DFT results

formula & system & method & remark & Bader charge of O (ground state) [e] & Bader charge of O (with the core hole, counting its charge) [e] \\
\hline
hydroxyl-terminated α-Al₂O₃(0001) at a bridging OH coverage of 15.3 nm⁻² & surface O atom (bonded to 2 Al, and to Ta of the adsorbate; 0.1 Å above the adsorbate-free surface's top heavy atom; one of 2 alike) beside the adsorbed product of the step O-H* + O-TaCl4* → (O)2TaCl3* + HCl (earlier: TaCl5 binds at O-H and loses Cl as HCl), coverage 0.73 × 10¹⁴ cm⁻² & r2SCAN on r2SCAN+rVV10 geometries & the product may have lower forms & -1.34 & -0.82 \\